Computed values

We ran r2SCAN-D4//PBE0-D3(BJ) on the gas-phase reaction Zn(C2H5)F → ZnHF + C2H4 (remark: the same calculation in ωB97M-V missed its lab check on main-group barriers) and found that its activation enthalpy at 298 K (one step) is 215.9 kJ/mol. When the gas-phase reaction Al(CH3O)(CH3)2 → AlH(CH3)2 + HCHO is calculated with optB88-vdW//PBE0-D3(BJ) (remark: the same calculation in ωB97M-V missed its lab check on main-group barriers; the saddle lies below the separated products), the activation enthalpy at 298 K (one step) is 173.4 kJ/mol.